Calculated properties

At the r2SCAN+rVV10 level, the reaction aniline → NHPh* + H* (by N-H scission, opening one of the surface's Si-N bonds) on F/NH-terminated amorphous Si3N4 (4.3 F nm⁻², 4.3 NH nm⁻²) (1.16 nm² of surface per supercell) (remark: this method missed its lab check on barriers; its edge-sharing tetrahedra may be unusually reactive; one patch of a glass that a learned potential made; the slab has a lower form) shows a reaction barrier from the adsorbed state of 1.13 eV and an energy of the transition state with respect to the separated reactants of 0.21 eV.